Simulation summary

formula, space group, functional, mean distance from Ta to its 11 nearest neighbours [Å]
TaNbAs2P2, P-1, r²SCAN, 2.801